DFT results

[r²SCAN on r²SCAN+rVV10 geometries] dehydrated amorphous SiO2 with strained, exposed Si sites and 1.4 free OH/nm², C atom (bonded to H, O and 2 C) of intact adsorbed AlMe2(OiPr), at a coverage of 0.69/nm² (remark: one small patch, and a learned potential made the glass; the surface is metastable, as it has a lower form; at best metastable, as a reacted form is lower): ground-state Bader charge of C = 0.38 e, final-state Bader charge of C, including the core-hole charge = -0.61 e, gain in QTAIM electron population of the adsorbate due to the core hole (exaggerates the charge transfer) = 0.11
[r²SCAN on r²SCAN+rVV10 geometries] Ru(0001), with a quarter layer of O in hcp hollows (2×2), C atom (bonded to 3 H and N; one of 10 alike) of intact adsorbed Ta(NMe2)5, coverage 0.99 per nm²: ground-state Bader charge of C = 0.40 e, highest minus lowest initial-state C 1s core-level shift (CLS) among like atoms = 0.71 eV